DFT results

ordered RbI0.75Cl0.25 (#221) by PBEsol -> transverse sound velocity vt of the polycrystalline aggregate 1.297 km s⁻¹, Debye temperature derived from elastic moduli 120.3 K
ordered Cd0.75Hg0.25S (#215) by PBEsol -> transverse sound velocity vt of the polycrystalline aggregate 1.750 km s⁻¹, Debye temperature derived from elastic moduli 201.0 K